Computed values

formula  system  theory  remark  reaction threshold energy from thermochemistry at 0 K [eV]
gas-phase dissociative ionization e⁻ + Sn(vinyl)3 → Sn(vinyl)2⁺ + C2H3 + 2 e⁻  -  CCSD(T)//ωB97X-D3(BJ)  not checked against measurements  9.70
gas-phase ion-pair formation e⁻ + YCl2(NMe2) → YCl(NMe2)⁺ + Cl⁻ + e⁻  -  B2GP-PLYP-D3(BJ)//ωB97X-D3(BJ)  not checked against measurements  7.64
gas-phase dissociative electron attachment e⁻ + Ni(vtms)(CO)3 → Ni(CO)3⁻ + SiMe3(vinyl)  vtms: vinyltrimethylsilane  PBE0-D3(BJ)//ωB97X-D3(BJ)  not checked against measurements  -0.40
gas-phase dissociative ionization e⁻ + Mg(tBu)2 → Mg(tBu) + tBu⁺ + 2 e⁻  -  PBE0-D3(BJ)//ωB97X-D3(BJ)  not checked against measurements  8.44
gas-phase dissociative electron attachment e⁻ + Y(NMe2)2(OH) → Y(NMe2)(OH)⁻ + NMe2  -  ωB97M-V//ωB97X-D3(BJ)  not checked against measurements  2.77
gas-phase ion-pair formation e⁻ + ScPhCl2 → ScPhCl⁺ + Cl⁻ + e⁻  -  r2SCAN-D4//ωB97X-D3(BJ)  not checked against measurements  7.75
dissociation of gas-phase HfF₄(OH₂) on electron capture into neutral F and a loose fragment complex of overall formula HfF₃(OH₂)⁻  -  CCSD(T)//ωB97X-D3(BJ)  not checked against measurements  6.05
gas-phase dissociative electron attachment e⁻ + Sc(OH)(OiPr)2 → Sc(OiPr)2⁻ + OH  -  B2GP-PLYP-D3(BJ)//ωB97X-D3(BJ)  not checked against measurements  4.78
gas-phase electron-impact dissociative ionization WOF₄(AsH₃) + e⁻ → AsH₃⁺ + WOF₄ + 2e⁻  -  CCSD(T)//ωB97X-D3(BJ)  not checked against measurements; some of this molecule's thresholds have a large triples correction  10.06
hmds⁺ (rearranged) + SeH + 2 e⁻ dissociative-ionization channel of e⁻ + SeH(hmds) in the gas phase  hmds: bis(trimethylsilyl)amido  B2GP-PLYP-D3(BJ)//ωB97X-D3(BJ)  not checked against measurements  8.14
gas-phase ion-pair formation e⁻ + NEtMe2 → NMe2⁺ (rearranged) + C2H5⁻ + e⁻  parent molecule: ethyldimethylamine  CCSD(T)//ωB97X-D3(BJ)  not checked against measurements  9.27
the gas-phase dissociative ionization e⁻ + SiPhF2 → SiPhF⁺ + F + 2 e⁻  -  CCSD(T)//ωB97X-D3(BJ)  not checked against measurements  13.47
gas-phase dissociative ionization e⁻ + WO2(OtBu)2 → WO2(OtBu)⁺ + OtBu + 2 e⁻  -  r2SCAN-D4//ωB97X-D3(BJ)  not checked against measurements  13.09
gas-phase dissociative ionization e⁻ + Ru(MeCp)(NH2) → Ru(NH2)⁺ + MeCp + 2 e⁻  -  CCSD(T)//ωB97X-D3(BJ)  not checked against measurements; a large triples correction  12.19
gas-phase ion-pair formation e⁻ + GeMe3(iPr) → GeMe3⁻ + iPr⁺ + e⁻  -  CCSD(T)//ωB97X-D3(BJ)  not checked against measurements  9.40
loss of neutral Pd(O₂CH) on electron ionization of gaseous Pd(O₂CH)₂ to leave a rearranged O₂CH⁺ cation and 2 free electrons  -  CCSD(T)//ωB97X-D3(BJ)  not checked against measurements  11.08
the gas-phase dissociative ionization e⁻ + ScCp2(SH) → ScCp(SH)⁺ + Cp + 2 e⁻  -  ωB97M-V//ωB97X-D3(BJ)  not checked against measurements  10.28
the gas-phase ion-pair formation e⁻ + Cr(CO)4(OH2) → Cr(CO)3(OH2)⁻ + CO⁺ + e⁻  -  r2SCAN-D4//ωB97X-D3(BJ)  not checked against measurements; a ground state's spin is unsure  14.57
gas-phase dissociative electron attachment e⁻ + SiEt3Cl → SiEt3 + Cl⁻  -  CCSD(T)//ωB97X-D3(BJ)  not checked against measurements  1.54
gas-phase dissociative ionization e⁻ + HfCl2(NMe2) → HfCl2 + NMe2⁺ (rearranged) + 2 e⁻  -  r2SCAN-D4//ωB97X-D3(BJ)  not checked against measurements  10.15
the gas-phase dissociative ionization e⁻ + YH(NEtMe)2 → YH(NEtMe) + NEtMe⁺ (rearranged) + 2 e⁻  -  ωB97M-V//ωB97X-D3(BJ)  not checked against measurements  8.90
the gas-phase dissociative ionization e⁻ + TaF5(AsH3) → TaF5⁺ + AsH3 + 2 e⁻  -  CCSD(T)//ωB97X-D3(BJ)  not checked against measurements  13.87
gas-phase dissociative electron attachment e⁻ + Cu(nacnac)(NCMe) → Cu(NCMe)⁻ (as loosely held pieces) + nacnac  NCMe: acetonitrile, nacnac: N,N'-dimethyl-2,4-pentanediiminato  ωB97M-V//ωB97X-D3(BJ)  not checked against measurements  2.79
gas-phase dissociative ionization e⁻ + BMe2(Me-amd) → BMe(Me-amd) + CH3⁺ + 2 e⁻  Me-amd: N,N'-dimethylacetamidinato  r2SCAN-D4//ωB97X-D3(BJ)  not checked against measurements  13.30
gas-phase dissociative electron attachment e⁻ + TaCl3(OMe) → TaCl2(OMe) + Cl⁻  -  CCSD(T)//ωB97X-D3(BJ)  not checked against measurements  0.65
gas-phase dissociative ionization e⁻ + Ge(NMe2)3 → Ge(NMe2)2 + NMe2⁺ (rearranged) + 2 e⁻  -  r2SCAN-D4//ωB97X-D3(BJ)  not checked against measurements  7.03
gas-phase dissociative ionization e⁻ + La(OEt)3 → La(OEt)2⁺ + OEt + 2 e⁻  -  r2SCAN-D4//ωB97X-D3(BJ)  not checked against measurements; a structure keeps a stray imaginary mode  9.07
gas-phase dissociative ionization e⁻ + Ti(GeH3)(NMe2)3 → Ti(NMe2)3⁺ + GeH3 + 2 e⁻  -  r2SCAN-D4//ωB97X-D3(BJ)  not checked against measurements  7.95
gas-phase dissociative ionization e⁻ + NbF4(OtBu) → NbF3(OtBu)⁺ + F + 2 e⁻  -  B2GP-PLYP-D3(BJ)//ωB97X-D3(BJ)  not checked against measurements  12.06
gas-phase dissociative electron attachment e⁻ + InCl(NMe3) → In(NMe3)⁻ (as loosely held pieces) + Cl  -  r2SCAN-D4//ωB97X-D3(BJ)  not checked against measurements; another form is lower in this method  4.44
gas-phase dissociative electron attachment e⁻ + Fe(iPr-amd)2 → Fe(iPr-amd) + iPr-amd⁻  iPr-amd: N,N'-diisopropylacetamidinato  PBE0-D3(BJ)//ωB97X-D3(BJ)  not checked against measurements; a ground state's spin is unsure  2.43
gas-phase dissociative ionization e⁻ + Si(OMe)3(acac) → Si(OMe)3⁺ + acac + 2 e⁻  acac: acetylacetonato  ωB97M-V//ωB97X-D3(BJ)  not checked against measurements  10.45